HISS predicts that the (001) surface of Bi2SO6 (C2/c) (7.8 Å film) has a calculated smallest valence-to-conduction band gap at the same k-point of 5.374 eV.
r2SCAN predicts that Co2P2O7 (P21/c) (remark: not the ground state) has a maximum local spin moment of 2.655 μB.
LDA predicts that the neutral Se vacancy (next to 3 In) in a sheet of InSe2 (24-site supercell) (remark: doubtful) has a work function φ of 5.98 eV.
r2SCAN+D3(BJ)-ATM+SOC predicts that Nb2Pt(101) surface (#140) (8.0-Å-thick slab) has a work function φ of 4.27 eV.
HSE06 gives CsCuO (I4/mmm) a calculated E_g of 2.48 eV.
r2SCAN+SOC predicts that La3AuS6 (#2) (remark: doubtful: it includes the strain energy of another functional's geometry) has an E_form of -1.89 eV per atom.
HSE06 gives TiAl6(100) surface (#12) (4.7-Å-thick slab) a work function φ of 3.95 eV.
N12 gives Hg2ZnTe3(010) surface (#9) (13.5-Å-thick slab) a calculated E_g of 0.63 eV.
r2SCAN predicts that the (101) surface of Zr5Te4 (I4/m) (3.6 Å film) has an electronic DOS in a window of about ±0.2 eV centered on the Fermi energy of 0.734 states/eV per atom.
r2SCAN predicts that LaCo4B (#191) has a length of lattice vector a of 5.159 Å and a c of 6.714 Å. In experiments on LaCo4B (P6/mmm), a = 5.172 Å (CeCo4B type, 298 K).
r2SCAN predicts that a (100) film of CaAl2Se4 (about 7 Å thick (on the ordered crystal's own axes)) has a calculated smallest valence-to-conduction band gap at the same k-point of 3.575 eV.
PBEsol gives the neutral Sc vacancy (site 3 of 3) in Sc3In2GaN6 (#38) (24-atom supercell, elemental reference states) an E_f of 9.25 eV.